Crystal & Space group & Case & Method & Remark & Ionization potential [eV] \\
\hline
ZnHfN2 & I41/amd & (100) surface, ending in ZnHfN2 over ZnHfN2, from the bulk band edges & DFT-r2SCAN & - & 4.18 \\
AuRb(100) surface & Pm3̄m, No. 221 & terminated by half a plane of Rb, with Au beneath, from the bulk band edges & DFT-HSE06 & The ionisation energy lies outside the usual range, so it may be wrong & 1.40 \\
Al₂ZnSeS₃(11̄0) surface & P1, No. 1 & terminated by half a plane of AlSeS, with ZnAlS₂ beneath, from the bulk band edges & DFT-HSE06 & - & 7.62 \\
Ru₃Ca₂O₈(100) surface & C2/m, No. 12 & Ca-terminated, with 2 O beneath, from the bulk band edges & DFT-r2SCAN & - & 2.88 \\
melilite-type ZnBa₂Ge₂OS₆(100) surface & - & S-terminated, with Ba beneath, from the bulk band edges & DFT-HSE06 & - & 6.82 \\
MoCoF₆(0001) surface & R3̄, No. 148 & Co-terminated, with 3 F beneath, from the bulk band edges & DFT-HSE06 & - & 8.81 \\
PbS3 & P21/m & (100) surface, ending in Pb over S, from the bulk band edges & r2SCAN+rVV10 & - & 4.77 \\
Zr₂Ca₃O₇(110) surface & Cmcm, No. 63 & Ca-terminated, with ZrO₄ beneath, from the bulk band edges & DFT-r2SCAN & - & 4.62 \\
SnMgAsP(010) surface & Cc, No. 9 & Mg-terminated, with SnAsP beneath, from the bulk band edges & r2SCAN+rVV10 & - & 5.44 \\
gunningite (ZnSO₄·H₂O) & - & (111̄) slab, O-terminated, with SOH beneath, from the bulk band edges & DFT-HSE06 & - & 9.85 \\
ZnCu₂SiTe₃S(111̄) surface & Cm, No. 8 & terminated by half a plane of Zn, with S beneath, from the bulk band edges & DFT-HSE06 & - & 5.62 \\
C₄H₁₆I₄N₂O₂Pb(010) surface & P2₁/c, No. 14 & H-terminated, with HI beneath, from the bulk band edges & DFT-HSE06 & - & 5.86 \\